First-principles data

Bi13Sb2 in C2/m
functional: r2SCAN+rVV10
magnetization M: 0.0 μB/atom

Ca₂ThN₂ in R3̄m, no. 166
functional: r2SCAN+rVV10
1064 nm reflectivity contrast between light polarizations: 36 points

Ni₂Zr₃S₆ in P31m, no. 157
functional: DFT-HSE06
calculated min. direct gap: 1.39 eV

Pd2PoTe in P-6m2
functional: DFT-PBEsol
compression modulus: 111 GPa

Sc₂WC₃ in Immm, no. 71
functional: DFT-r2SCAN
crystallographic density D_x: 7.51 g/cm3
ΔE vs. competing phases: 7 meV atom⁻¹
cohesive energy E_c: 7.03 eV per atom
D(E_F): 0.14 per eV per atom

ordered Ga₀.₇₅Al₀.₂₅Te₀.₂₅Se₀.₇₅ in P3m1, no. 156
functional: DD-r2SCANH with spin-orbit coupling
calculated band-gap energy: 1.7 eV

Y₆N₅ in C2/m, no. 12, (131) surface plane
functional: DFT-r2SCAN
E_surf: 1.1 J/m2

Cr₄Al₃B₄ in Immm, no. 71
functional: DFT-r2SCAN
crystallographic density D_x: 5.12 g/cm3
ΔE vs. competing phases: -4 meV atom⁻¹
cohesive energy E_c: 4.86 eV per atom
D(E_F): 0.21 per eV per atom